## rhombohedral Au2SiSb [R3m], using the Au2GaSb cell parameters
r²SCAN results
ρλ perpendicular to the c-axis: 9.765 10⁻¹⁶ Ω m²
product of resistivity and electron mean free path along the c direction: 8.956 10⁻¹⁶ Ω m²

## tetragonal In (indium) [I4/mmm]
r²SCAN results
ρλ perpendicular to the c-axis: 7.545 10⁻¹⁶ Ω m²
product of resistivity and electron mean free path along the c direction: 7.115 10⁻¹⁶ Ω m²

## tetragonal TiV3 [P4/mmm]
r²SCAN results
ρλ perpendicular to the c-axis: 3.866 10⁻¹⁶ Ω m²
product of resistivity and electron mean free path along the c direction: 3.661 10⁻¹⁶ Ω m²

## cubic Pd (palladium) [Fm-3m], ε_biax = +0.75% in the (111) plane
TPSS results
ρλ perpendicular to the c-axis: 4.469 10⁻¹⁶ Ω m²
product of resistivity and electron mean free path along the c direction: 3.990 10⁻¹⁶ Ω m²
strain energy per atom: 1.528 meV per atom
mean in-plane stress σ∥ (positive = tensile): 2.129 GPa

## tetragonal SrCuIn2Sn [I4mm]
GGA-PBEsol results
ρλ perpendicular to the c-axis: 16.64 10⁻¹⁶ Ω m²
product of resistivity and electron mean free path along the c direction: 43.43 10⁻¹⁶ Ω m²
Hill-averaged Poisson ratio: 0.282
polycrystalline P-wave velocity: 3.659 km/s
polycrystalline shear wave velocity: 2.015 km/s
ΘD (elastic): 230.6 K

## tetragonal TiNbCu2 [P4/mmm], using the TiNbZn2 cell parameters
r²SCAN results
ρλ perpendicular to the c-axis: 5.430 10⁻¹⁶ Ω m²

## tetragonal Pt2GaSi [P4/mmm]
r²SCAN results
ρλ perpendicular to the c-axis: 9.603 10⁻¹⁶ Ω m²
product of resistivity and electron mean free path along the c direction: 11.92 10⁻¹⁶ Ω m²

## tetragonal SrPdRuGe2 [I-4m2]
GGA-PBEsol results
ρλ perpendicular to the c-axis: 21.96 10⁻¹⁶ Ω m²
product of resistivity and electron mean free path along the c direction: 16.08 10⁻¹⁶ Ω m²
Hill-averaged Poisson ratio: 0.242
polycrystalline P-wave velocity: 4.741 km/s
polycrystalline shear wave velocity: 2.767 km/s
ΘD (elastic): 343.4 K